EAM (force field) run on PdAuPb₄ (I422, tetragonal) (remark: doubtful: it relaxed to a cell whose proportions differ from the given one's by over 8%) finished: Debye temperature from elastic constants = 104.4 K
PBEsol run on HfMoN2 (P-6m2) finished: Debye temperature from elastic constants = 610.9 K
PET-OMat-S (machine-learned potential) run on Bi₂NbVO₈ (I-4m2, tetragonal) finished: Debye temperature from elastic constants = 311.8 K
PET-MAD-S 1.6 (machine-learned potential) run on Y3Ag3Pb2Si (P-62m) finished: Debye temperature from elastic constants = 261.4 K
PET-MAD-S 1.6 (machine-learned potential) run on GaAl₃PSb₃ (Cm, monoclinic) finished: Debye temperature from elastic constants = 301.8 K
PET-MAD-S 1.6 (machine-learned potential) run on ZrSnGeSi₃N₈ (R3m, rhombohedral) finished: Debye temperature from elastic constants = 763.1 K
PBE run on AgCuCl₂ (P3m1, trigonal) finished: Debye temperature from elastic constants = 138.8 K
PBE run on Y2ScAlN4 (P2/m) finished: Debye temperature from elastic constants = 650.2 K
PET-MAD-S 1.6 (machine-learned potential) run on CsPbCl₂F (Cmmm, orthorhombic) finished: Debye temperature from elastic constants = 168.2 K
PET-MAD-S 1.6 (machine-learned potential) run on GaAuS₃ (Cc, monoclinic) finished: Debye temperature from elastic constants = 224.1 K
PBE run on K₂HCl (R-3m, rhombohedral) finished: Debye temperature from elastic constants = 249.8 K
PBE run on Ba2MnO3 (C2/c) (remark: not the ground state) finished: Debye temperature from elastic constants = 292.0 K
MACE-MPA-0 (machine-learned potential) run on MgCdO2 (P4/mmm) finished: Debye temperature from elastic constants = 479.2 K
PET-OMat-S (machine-learned potential) run on Ge3Si7C2 (Cm) finished: Debye temperature from elastic constants = 548.0 K
PBEsol run on AlGa₂F₉ (P-3m1, trigonal) finished: Debye temperature from elastic constants = 593.1 K
PBE run on ordered Sc₀.₅In₀.₅N (R-3m, rhombohedral) finished: Debye temperature from elastic constants = 572.5 K